Task: estimate the r2SCAN result for TaTiRu4Rh2Al4 [I4mm].
Answer: N(E) within ~0.4 eV of EF 0.281 states/eV per atom and mixing energy relative to TiRu2RhAl2 and TaRu2RhAl2 in the P4mm structure -15.06 meV/atom

Q: What does r2SCAN give for Ru5Rh [C2/m]?
A: The N(E) within ~0.4 eV of EF is 0.856 states/eV per atom.

Q: What does AM05 give for neutral Se_i in La6SnP2Se3 [P-1] (36 atoms/cell)?
A: The N(E) within ~0.4 eV of EF is 0.383 states/eV per atom.

Task: estimate the HSE03 result for Zr4CoNiPt2 [Pm].
Answer: N(E) within ~0.4 eV of EF 0.618 states/eV per atom and mixing energy relative to Zr2CoPt and Zr2NiPt in the Pmc21 structure -3.507 meV/atom